Compound	Theory	Remark	Result
amorphous Al50Si50 oxynitride with 47% N	r²SCAN with HSE06's shift	a learned potential made the glass	calculated E_Tauc 5.22 eV; index of refraction at 633 nm 1.826
AsTeSe glass (atomic ratio As:Te:Se = 33:30:37)	r²SCAN+rVV10	a learned potential made the glass	mass density (ρ) 4.937 g/cm3; Young modulus 16.9 GPa; ⟨CN⟩ 2.38; average bond length 2.542 Å; ΔEf 0.0343 eV atom⁻¹
GeSe glass (atomic ratio Ge:Se = 11:89)	r2SCAN	a learned potential made the glass	static relative permittivity 7.35
BC glass (atomic ratio B:C = 43:57, 2.719 g/cm3)	r²SCAN+rVV10	a learned potential made the glass	Young modulus 425 GPa; ⟨CN⟩ 4.06; average bond length 1.604 Å; ΔEf 0.430 eV atom⁻¹; pressure P 7.8 GPa
B29.1Li12.1Al3.6O55.2 glass	r²SCAN+rVV10	a learned potential made the glass	mass density (ρ) 2.088 g/cm3; Young modulus 44.8 GPa; average number of nearest neighbors per cation 3.51; average bond length 1.621 Å; ΔEf -2.58 eV atom⁻¹
Al20.6Si16.2O63.2 glass	a learned potential	-	mass density (ρ) 2.541 g/cm3; number density of atoms 75.70 atoms/nm³; coordination number averaged over all cations 4.183
amorphous Ge50In20S30	r²SCAN+rVV10	a learned potential made the glass	mass density (ρ) 4.856 g/cm3; Young modulus 58.3 GPa; ⟨CN⟩ 3.58; average bond length 2.530 Å; ΔEf -0.150 eV atom⁻¹
GeTeSe glass (atomic ratio Ge:Te:Se = 35:39:26)	r2SCAN	a learned potential made the glass	static relative permittivity 15.5
amorphous Zn59Ge21Hf14Sn6 oxide	r²SCAN with HSE06's shift	a learned potential made the glass	index of refraction at 633 nm 1.955
Ta27.1Bi2O70.8 glass	r2SCAN	a learned potential made the glass	static relative permittivity 18.5
GeTeSe glass (atomic ratio Ge:Te:Se = 11:50:39)	r²SCAN+rVV10	a learned potential made the glass	mass density (ρ) 5.064 g/cm3; Young modulus 17.2 GPa; ⟨CN⟩ 2.30; average bond length 2.585 Å; ΔEf 0.00774 eV atom⁻¹
Zr21Ti12.3O66.7 glass	r²SCAN with HSE06's shift	a learned potential made the glass	calculated E_Tauc 4.34 eV; index of refraction at 633 nm 2.267
InSiSbSe glass (atomic ratio In:Si:Sb:Se = 7:14:35:44)	r²SCAN with HSE06's shift	a learned potential made the glass; this method failed a lab check: Tauc gap, between like materials	calculated E_Tauc 0.656 eV
Si22.1B6.9Ge5.5O65.5 glass	r2SCAN	a learned potential made the glass	static relative permittivity 3.94
Si–La–B–Zr–O–N glass (23.4 at.% Si, 8.3 at.% La, 6 at.% B, 2 at.% Zr, 36.2 at.% O and 24.1 at.% N)	r²SCAN+rVV10	a learned potential made the glass	mass density (ρ) 3.734 g/cm3; Young modulus 95.9 GPa; average number of nearest neighbors per cation 4.52; average bond length 1.963 Å; ΔEf -2.33 eV atom⁻¹
GeTeSe glass (atomic ratio Ge:Te:Se = 21:50:29)	r2SCAN	a learned potential made the glass	static relative permittivity 21.5
SiB2.059C1.765N1.059 glass (3.053 g/cm3)	r²SCAN with HSE06's shift	a learned potential made the glass; this method failed a lab check: refractive index	index of refraction at 633 nm 2.833
amorphous Co40Fe35Zr17B8	r2SCAN	a learned potential made the glass	mass density (ρ) 7.731 g/cm3; ⟨CN⟩ 12.2; average bond length 2.623 Å; ΔEf -0.0267 eV atom⁻¹
Ta16La7.7Nb7.1O69.2 glass	r²SCAN with HSE06's shift	a learned potential made the glass	calculated E_Tauc 4.52 eV; index of refraction at 633 nm 2.094
amorphous Zn60W20In11Si9 oxide	r²SCAN+rVV10	a learned potential made the glass	mass density (ρ) 5.769 g/cm3; Young modulus 74.1 GPa; average number of nearest neighbors per cation 4.63; average bond length 1.952 Å; ΔEf -1.96 eV atom⁻¹
B17Si12.6Ba9.9O60.6 glass	r²SCAN+rVV10	a learned potential made the glass	mass density (ρ) 3.355 g/cm3; Young modulus 51.4 GPa; average number of nearest neighbors per cation 4.58; average bond length 2.065 Å; ΔEf -2.91 eV atom⁻¹
non-crystalline CoB (atomic ratio Co:B = 86:14)	r2SCAN	a learned potential made the glass	mass density (ρ) 8.555 g/cm3; ⟨CN⟩ 12.3; average bond length 2.433 Å; ΔEf 0.0678 eV atom⁻¹
SiC0.213N0.12 glass (2.227 g/cm3)	r²SCAN with HSE06's shift	a learned potential made the glass; this method failed a lab check: refractive index	index of refraction at 633 nm 3.575
GeSbSe glass (atomic ratio Ge:Sb:Se = 35:15:50)	r2SCAN	a learned potential made the glass	static relative permittivity 23.7